* V_Ga near the interface of SiO<sub>2</sub> on the polar faces of Al<sub>0.25</sub>Ga<sub>0.75</sub>N, 5.8 Å into the Al0.25Ga0.75N from interface 1, the metal face, (0001), of Al0.25Ga0.75N against SiO2, at a site bonded to 4 N: HSE (remark: one site in one model; a metastable level; the defect moves or rebonds away from this site; not converged with the cell's size; a broken-symmetry spin state; this method missed its lab check; includes rebonding) optical (vertical) defect level for charge +2 → +1, referenced to the valence band edge of Al<sub>0.25</sub>Ga<sub>0.75</sub>N 2.71 eV, Franck-Condon shift in the final state of the +2 → +1 charge transition 1.28 eV, mass-weighted structural difference between the equilibrium geometries in charge states +2 and +1 11.3 amu^½ Å